Computed values

| formula | space group | case | theory | remark | result |
|---|---|---|---|---|---|
| Mo5Si3 | I4/mcm | interstitial Si, Si-Si dumbbell on Si's site, oriented about ⟨001⟩ | RPBE + dilute-defect thermodynamics with r²SCAN vibrations | not checked against measurements | base-10 logarithm of the equilibrium number of defects per lattice site at 400 °C in the stoichiometric compound -31.1; lg c_d at thermal equilibrium, 400 °C, +0.2 at.% Mo off stoichiometry, c_d per lattice site -34.4; lg c_d at thermal equilibrium, 400 °C, +0.2 at.% Si off stoichiometry, c_d per lattice site -27.1 |
| alpha-quartz silicon(IV) oxide | No. 154 | Ga–H complex (Ga_Si–H_i), defect charge -1, electron spin 1/2, point symmetry ~C1 | HSE06 | this charge is never the stable one | total gallium spin population 0.56 electrons; total hydrogen spin population 0.00 electrons; total oxygen spin population 0.42 electrons; total silicon spin population 0.02 electrons |
| regular silicon-silicon bond near the interface of SiO2 on Si0.75Ge0.25(001) biaxially strained to match silicon | - | 1.6 Å into the Si0.75Ge0.25 from interface 1, total charge 0, reaction: Si-Si + H2 → Si-H + H-Si | HSE06 + transition-state theory with a kT/h prefactor | one path at one site in one model; the reactants have a lower arrangement; not checked against measurements | log₁₀ of the forward reaction rate (s⁻¹) including zero-point energy at 125 °C -7.6; log₁₀ of the forward reaction rate (s⁻¹) including zero-point energy at 400 °C 1.0 |
| amorphous InGaZnO4 of low density (5.24 g/cm³) | - | O atom (bonded to 1 In and 2 Ga at 1.84 to 2.30 Å), defect-free, quenched sample 8 | HSE06 on r²SCAN geometries | such values missed their lab check; a learned potential made the glass | nuclear quadrupole coupling constant C_Q of ¹⁷O 5.36 MHz |
| amorphous In-Ga-Zn-O (In:Ga:Zn = 3:1:1) | - | O atom (neighbours In at 2.12 Å (which has 6 O), In at 2.14 Å (6 O), In at 2.18 Å (5 O), In at 2.28 Å (4 O); 3.66 Å from the defect) at an O vacancy (charge 0; the missing O was bonded to 3 In; nearest metals In at 1.7 Å, In at 2.0 Å, In at 2.6 Å, Zn at 3.3 Å and In at 3.6 Å) | HSE06 on r²SCAN geometries | such values missed their lab check; a learned potential made the glass | nuclear quadrupole coupling constant C_Q of ¹⁷O -1.19 MHz; quadrupolar asymmetry parameter η_Q 0.53 |
| the reaction N2H4* + Br* → NH2NH* + HBr* on Mo(111) | - | - | rev-vdW-DF2 | not checked against measurements | reaction energy with each species adsorbed separately 1.34 eV |
| gas-phase reaction TaCl5 → TaCl4 + Cl | - | - | a collision-limit estimate on r²SCAN-D4//PBE0-D3(BJ) with Lindemann falloff | not checked against measurements | log k upper limit (base 10, k in s⁻¹) at 300 °C and 100 Pa N2 -15.7 |
| amorphous In-Ga-Zn-O (In:Ga:Zn = 2:2:1) | - | O atom (bonded to 2 In and 2 Ga at 1.87 to 2.30 Å), defect-free, melt-quenched sample 5 | r²SCAN with semicore states | such values missed their lab check; a learned potential made the glass | nuclear quadrupole coupling constant C_Q of ¹⁷O -1.78 MHz |